Calculated properties

When the (1 1 0) surface of tetragonal tungsten monoboride is calculated with r²SCAN, the electron work function is 4.7 eV. We ran r²SCAN on the (0 0 1) surface of Au2TaTi2B4 in P21/m, #11 and found that its electron work function is 4.4 eV. When the (1 1 1) surface of ordered Ti3In0.5Ga0.5 in Pm-3, #200 is calculated with GGA-PBEsol, the electron work function is 3.8 eV. When the (001) surface of Ba3ScRhAsO4 in P4/nmm is calculated with r2SCAN+rVV10, the electron work function is 1.5 eV. When the (0001) surface of Zn6IrRu in P-3m1, #164 is calculated with r²SCAN, the electron work function is 4.7 eV. When the (0001) surface of Hf2Zr2C3Bi2 in P-3m1 is calculated with GGA-PBEsol, the electron work function is 4.2 eV. We ran r²SCAN on the (01-12) surface of Th2CsTeSe2 in P-3m1, #164 and found that its electron work function is 2.3 eV. We ran r²SCAN on the (0001) surface of Fe6MgGe6 in P6/mmm, #191 and found that its electron work function is 5.1 eV.